## Zr4ZnIn (C2/m), (010) surface, 7.8 Å film
PET-OMAD-S (machine-learned potential) results
surface energy per unit area: 1.69 J/m^2

## Al2Ir2La (P4/nmm), (100) surface, 6.4 Å thick film
r2SCAN+D3(BJ) results
surface energy per unit area: 1.91 J/m^2

## FH2ORb (Pnma), (010) surface, 8.3 Å thick film
BLYP results
remark: doubtful: it includes the strain energy of another functional's geometry
surface energy per unit area: 0.18 J/m^2

## PbCdOCl2 (P21/c), (010) surface, 12.0 Å film
hybrid DFT (HSE06) results
surface energy per unit area: 0.14 J/m^2